Simulation summary

According to r2SCAN+rVV10, FrCs2AgAt4 [I-42m] has a density of 6.18 g/cm³ and an energy above competing phases of 47 meV/atom.
According to r2SCAN+U, BaFe2O4 [P-62m] has a density of 4.69 g/cm³ and an energy above competing phases of 6 meV/atom. When BaFe2O4 (hexagonal, P63/mmc) is measured, the density is 4.78 g/cm³ (298 K, X-ray).
At the DFT-PBE level, SnRb2O2 [P212121, no. 19] shows a density of 4.13 g/cm³, an energy above competing phases of -22 meV/atom and a cohesive energy of 3.55 eV/atom.
At the DFT-r2SCAN level, MnMoP [Pnma, no. 62] shows a density of 6.96 g/cm³, an energy above competing phases of 51 meV/atom, a cohesive energy of 4.54 eV/atom and a states at Fermi level of 0.52 per eV per atom.